r2SCAN gives K2PtC2 (P-3m1) an energy of formation of -0.18 eV/atom. r2SCAN predicts that Mg4Mn2GeO8 (I4/mmm) has a lead of parallel spins over the best other order of -99 meV per magnetic atom. r2SCAN predicts that Y3BiO4Br4 (P4mm) has a volume of 21.3 Å³/atom. HSE06 gives Ho2Lu4O9 (Cm) (remark: 4f levels left out) a calculated band gap of 5.48 eV.